4H-SiC, defect pair of scandium on the silicon site and vanadium on the silicon site, 4H polytype, charge -1, spin 1/2, on the quasi-cubic site of Si and the quasi-cubic site of Si, about C1 symmetry; HSE; net spin on all the C atoms -0.08 electrons; net spin on all the Sc atoms -0.01 electrons; net spin on all the Si atoms 0.06 electrons; net spin on all the V atoms 1.02 electrons